α-cristobalite SiO2(101) with 4.9 single silanols per nm², band of the antisymmetric C-H stretch of CH3 bonded to O (6 modes per cell) at the reacting site before the step O-Hf(OMe)3* + H2O → O-Hf(OH)(OMe)2* + MeOH (earlier: Hf(OMe)4 monomer binds at O-H and loses OMe as MeOH), 1.6 nm² cell | r²SCAN+rVV10 (remark: such values missed their lab check in r2SCAN+rVV10) | mean harmonic wavenumber weighted by IR intensity: 3063 1/cm | ν_anh (Morse estimate): 2931 1/cm | harmonic wavenumber with deuterium substituted for hydrogen: 2272 1/cm